According to r2SCAN-D4//ωB97X-D3(BJ), WF5(SH) → WF4(SH) + F (gas phase) (remark: not checked against measurements) has a bond dissociation energy at 0 K of 4.51 eV.
According to HISS, V_O–H complex near the a-Al2O3/a-InGaZn4O7 interface (0.2 Å into the amorphous InGaZn4O7 from interface 2) (remark: one site in one model; a lower structure may be missing; the passivant doesn't stay bonded at the defect; includes a wider rearrangement of the stack; not checked against measurements) has a passivation reaction energy (negative if exothermic) exchanging atoms with H2 molecules (Fermi level at mid-gap of amorphous InGaZn4O7) of -2.29 eV.
At the transition-state theory on r2SCAN+rVV10 level, ethanol adsorbed on methylated amorphous SiO2 (a model of SiOCH), with 2.8 Si-CH3 and 1.4 OH per nm² (1.45 nm² cell) (remark: not checked against measurements; one patch of a glass that a learned potential made; the slab may have a lower form) shows a Arrhenius activation energy of molecular desorption (250 °C) of 0.66 eV, a log10 of the prefactor of molecular desorption in s⁻¹ (250 °C) of 16.5, a log10 of the rate constant of molecular desorption in s⁻¹ (150 °C) of 8.6, a log10 of the rate constant of molecular desorption in s⁻¹ (250 °C) of 10.2, a log10 of the rate constant of molecular desorption in s⁻¹ (350 °C) of 11.2 and a log10 of the rate constant of molecular desorption in s⁻¹ (450 °C) of 11.9.
According to DD-PBE0 on HSE06 geometries, a substitutional Co impurity in diamond cubic Si [Fd-3m] (charge 0, spin 1/2, about C3v symmetry, nucleus: Si with 4 Si at 2.35 to 2.36 Å, 5.91 Å from the atom with the most spin, mean of 3 alike) (remark: not fully relaxed; may be spin-contaminated; the isotropic part lacks core polarization) has an isotropic ²⁹Si hyperfine coupling a of -15.0 MHz and an axial ²⁹Si hyperfine coupling b (A∥ = a + 2b) of -2.43 MHz.
At the r2SCAN+rVV10 level, a free-standing (111) film of 5 cation layers cut from polar orthorhombic (Pca21) HfO2 (polar axis c, at +3% biaxial strain, bare) (remark: not checked against measurements) shows a mean cation Bader charge in cation layer 1 (counted from the polarization's positive face) of 2.63 e, a mean cation Bader charge in cation layer 2 (counted from the polarization's positive face) of 2.66 e, a mean cation Bader charge in cation layer 3 (counted from the polarization's positive face) of 2.67 e, a mean cation Bader charge in cation layer 4 (counted from the polarization's positive face) of 2.67 e and a mean cation Bader charge in cation layer 5 (counted from the polarization's positive face) of 2.64 e.
At the HISS level, interstitial O in amorphous In2O3 (at a site where it rests at charge 0 as a peroxide ion, with O bonded to In at 2.13 Å, In at 2.21 Å, and O bonded to In at 2.18 Å, In at 2.28 Å, Fermi level at the conduction band minimum, against ½O2) (remark: a learned potential made the glass; not checked against measurements, and a related check on crystals missed; a single hole may be bound too weakly; one site in one model) shows a formation energy (charge -1) of 0.26 eV.
According to r2SCAN on an unrelaxed geometry taken from a crystal, gaseous Zr(C5H4SiMe3)(C7H7) (C5H4SiMe3 has SMILES C[Si](C)(C)c1cc[cH-]c1, C7H7 has SMILES C1=CC=C[CH-]C=C1) (from the crystal with space group P21/c, 4 formula units per primitive cell) has an energy of the S = 1 state relative to the S = 0 state of 186 kJ/mol.
At the r2SCAN+rVV10 level, the reaction Hf-O + HCl → Hf-Cl + H-O of one molecule with one Hf-O bond in a-HfSiO4 (at one 1.99 Å bond picked for a low transition state, with the attacked Hf bonded to 5 O, and the leaving O to 1 Si and 1 Hf at an angle of 109° to the bond, with the molecule beside it, before it reacts) (remark: a learned potential made the glass) shows a Bader charge of the attacked Hf of 2.60 e, a Bader charge of the leaving O of -1.46 e, a Bader charge of the molecule's Cl of -0.41 e and a Bader charge of the transferred H of 0.39 e.
At the PBE0-D3(BJ)//ωB97X-D3(BJ) level, the gas-phase insertion reaction of SiH2 with SiCl(CH3)3 giving CH3Si(CH3)2SiH2Cl shows a reaction enthalpy at 298 K of -220.8 kJ/mol.
According to DFT (r2SCAN), an H atom (no metal; nearest O at 2.31 and 2.46 Å) with the most spin in its sphere at an O vacancy holding two H (charge +1; as unbonded H and H on metal; the missing O was bonded to 3 Ga; nearest metals Ga at 1.7 Å, Ga at 2.1 Å, Ga at 2.5 Å, Ga at 3.0 Å and Ga at 3.4 Å) in amorphous Ga-Zn oxide (Ga:Zn = 5:1) (remark: a learned potential made the glass; this form is never the stable one in HSE06) has a net s spin on the atom (in its PAW sphere) of 0.334 electrons.
At the RPBE//rev-vdW-DF2 level, the reaction SiH2* → SiH* + H* on Ni-terminated δ-Ni2Si(100) (axes b < a < c) (remark: the surface itself rearranges) shows an activation barrier from the adsorbed reactant of 0.30 eV.
According to r2SCAN+rVV10, a C atom (bonded to H, 2 C and Ru; C-C 1.41 to 1.43 Å, C-Ru 2.28 Å; one of 3 alike) of intact adsorbed Ru(EtCp)2 on adsorbate-free Rh(111) (coverage 1.01 per nm²) (remark: partly dissociated, with a bond stretched by over 18%) has a bond length C-H of 1.08 Å and a height above the adsorbate-free surface's top heavy atom of 3.9 Å.
According to r2SCAN on r2SCAN+rVV10 geometries, a vacancy of Pb at the head-to-tail 90° domain wall on (101) in tetragonal PbTiO3 (charge -2, defect at (0, 0, 0) of the non-polar parent's cell, one defect per 89 Å² of wall) (remark: not checked against measurements; a lower bound) has a barrier for the same area of wall without the defect of 0.047 eV.
According to r2SCAN+rVV10, the reaction Si-O + H2O → Si-OH + H-O of one molecule with one Si-O bond in a-SiO_x with x = 1.5 (simulation cell: Si44O66) (at one 1.65 Å bond picked for a low transition state, with the attacked Si bonded to 3 O and 1 Si, and the leaving O to 2 Si at an angle of 121° to the bond) (remark: barely checked against measurements; the glass is a bond-switching model; probably about 0.2 eV too low, to judge by coupled cluster on molecules; the highest of 2 saddles) has a transition-state energy (relative to the free gas and the empty glass) of 0.59 eV and an activation barrier (from the molecule's lowest state beside the bond) of 1.14 eV.
According to r2SCAN on r2SCAN+rVV10 geometries, the reaction Se-Se + HF → Se-F + H-Se of one molecule with one Se-Se bond in a-GeSe2 (lowest found in a search over such bonds) (remark: barely checked against measurements; a learned potential made the glass; probably about 0.2 eV too low, to judge by coupled cluster on molecules) has a transition-state energy (relative to the free gas and the empty glass) of 1.01 eV.
At the LAK on r2SCAN geometries level, a Ga atom (bonded to 5 O at 1.84 to 2.34 Å) in amorphous In-Ga-Zn oxide (In:Ga:Zn = 1:3:6) (defect-free, quenched sample 1) (remark: such values missed their lab check; a learned potential made the glass; the sign means little, as η is near 1) shows a quadrupole coupling C_Q of ⁷¹Ga of 20.8 MHz.
At the DFT (r2SCAN) level, an H atom (neighbours Zn at 1.75 Å (which has 2 O), In at 1.78 Å (4 O); nearest O at 2.52 and 2.56 Å) at an O vacancy holding one H (charge -1; as H on metal; the missing O was bonded to 1 Ga and 2 Zn; nearest metals Zn at 1.3 Å, Zn at 1.6 Å, Ga at 1.7 Å, In at 3.1 Å and Zn at 3.5 Å) in amorphous InGaZnO4 with a low mass density of 5.24 g cm⁻³ (remark: such values missed their lab check, which had only other elements; a learned potential made the glass; metals trap two of the electrons, and in HSE06 such forms are almost never as stable as charge +1) shows a quadrupole coupling C_Q of ²H of 0.061 MHz and a field-gradient asymmetry η of 0.39.
At the ωB97M(2)//PBE0-D3(BJ) level, the gas-phase reaction GeMe3(CF3) → GeMe2(CF3) + Me shows a bond dissociation enthalpy at 298 K of 349.2 kJ/mol.
At the RPBE//r2SCAN+rVV10 level, the etch step *PtF2 + *F → PtF3(g) (the Pt is an adatom, and takes F from the terrace) on Pt(111) with 3.7×10¹⁴ F/cm² on its terrace (1.07 nm² cell) (remark: not checked against measurements; its electronic state is in doubt; the open-shell product is less sure) shows an overall barrier (largest rise from any state to a later one, desorption included) of 1.75 eV.
At the RPBE level, Pt5/Ir(111) (lowest form found, unreacted with the surface) (remark: the same calculation in r2SCAN+rVV10 missed its lab check; a larger cell may hold a lower, longer shape) shows a binding energy per atom against isolated adatoms (positive if bound) of 0.30 eV, an energy to detach one atom as an isolated adatom of 0.53 eV, an energy per atom relative to the bulk metal of 0.31 eV, a binding energy per atom against free atoms (positive if bound) of 4.52 eV and an energy to split into adsorbed clusters of 3 and 2 atoms of 0.55 eV.
According to LDA on r2SCAN+rVV10 geometries, a shorted capacitor of polar (Pca21) ZrO2 (001) between NiO2-ended LaNiO3(001) electrodes (8 cation planes thick, cubic perovskite LaNiO3 strained to fit the film, abrupt single-domain model, polarization counted from cubic fluorite) (remark: the same calculation in HSE06 missed its lab check; the electrode is strained by up to 5.7%; an electrode reconstructed; carriers spilled into the film in r2SCAN+rVV10, so barriers and fields reflect a pinned band edge, not the interface) has an electron barrier (interface that the polarization points away from) of 3.77 eV, an electron barrier (interface that the polarization points toward) of 3.57 eV, a hole barrier (interface that the polarization points away from) of 0.04 eV and a hole barrier (interface that the polarization points toward) of 0.25 eV.
At the r2SCAN+rVV10 level, wurtzite ZnO with Cd on 33.3% of the cation sites (stress-free, one quasi-random Zn32Cd16O48 cell, single domain) (remark: not checked against measurements) shows a piezoelectric constant e33 of 1.48 C/m², a piezoelectric constant e31 of -0.68 C/m², a piezoelectric constant e15 of -0.55 C/m² and a piezoelectric constant e31,f of a clamped film of -1.62 C/m².
According to PBE0-D3(BJ)//ωB97X-D3(BJ), the gas-phase dissociative electron attachment e⁻ + Mo(O)Me → MoMe + O⁻ (remark: not checked against measurements) has a thermochemical threshold energy at 0 K of 4.43 eV.
At the r2SCAN+rVV10 level, a 5-atom Ru cluster on bare GaN(10-10) (lowest heaped or upright form) shows a shortest Ru-Ru distance within the cluster of 2.23 Å, a shortest distance to a surface N atom of 2.23 Å, a net Bader charge on the cluster of 0.42 e, a net Hirshfeld spin moment on the cluster of 5.9 μB and an adhesion energy against the free cluster frozen in this shape (positive if bound) of 8.47 eV.